1. double perovskite NbCrSr2O6: r²SCAN+rVV10 formation energy from the elements -3.2 eV/atom
2. TlB3O5 (C2/c): r²SCAN+rVV10 formation energy from the elements -2.4 eV/atom